Simulation summary

At the r2SCAN meta-GGA level, the recoil ejection of SiF from the surface of H-passivated Si(100)-2×1 (one H on every dimer atom) after H-to-F exchange at an areal density of 6.8 nm⁻² (SiF group with 3 Si–Si bonds to the solid and its Si at 1.51 Å below the outermost atom, launched as a whole along the outward normal, 1.18 nm² surface cell, T = 0 K) (remark: Bader's method divides the host's own bonds unreliably) shows a net Bader charge of the kicked silicon atom prior to recoil of 0.82 e and a mean partial charge from Bader analysis on the silicon attached to it before momentum transfer of 0.26 e.